Sn2LaKO6 [P4/mmm] by GGA-PBEsol (remark: doubtful) → hole mass (harmonic mean over directions) 2.034 m_e
SnInMg6 [P4/mmm] by SevenNet-0 (machine-learned potential) → elastic constant C44 5.32 GPa, Poisson's ratio (Hill average) 0.414, longitudinal speed of sound in a polycrystal 3.713 km/s, transverse speed of sound in a polycrystal 1.423 km/s, elastic Debye temperature 169.5 K
defect chalcopyrite Ga2CdTe4, +1.2% biaxial strain in the (001) plane by GGA-PBEsol → calculated band gap 1.1 eV
Zn2SnPSb [P4mm] by PET-OMat-S (machine-learned potential) → volume 25 Å³/atom
SnSiO4 [C2221], +2% biaxial strain in the (001) plane by GGA-PBEsol (remark: doubtful) → hole mass (harmonic mean over directions) 3.856 m_e
AlB3N3P [Pmm2] by revPBE+D3(BJ) (remark: doubtful) → mean electron mass 0.61 m_e
AuBaTeF [P4/nmm] by GGA-PBEsol (remark: without LO-TO splitting) → top optical phonon 226 cm-1
tausonite (TiSrO3), +2.4% biaxial strain in the (001) plane by GW (G0W0 from PBE) → calculated band gap 3.0 eV; vs experiment: unstrained TiSrO3 (Pm-3m): band gap = 3.2 eV (298 K)
VNa3O4 [I-42m] by r2SCAN+SOC (remark: doubtful) → hole mass (harmonic mean over directions) 6.660 m_e
Hf3Si3N8 [R3] by PET-OMat-S (machine-learned potential) (remark: without LO-TO splitting) → top optical phonon 900 cm-1
AlYBN3 [P3m1] by r²SCAN → volume 11 Å³/atom
AlP [P-6m2] by GGA-PBEsol → energy of formation -0.2 eV/atom; vs experiment: AlP (F-43m): formation enthalpy = -166.5 kJ/mol (single crystal, 298 K)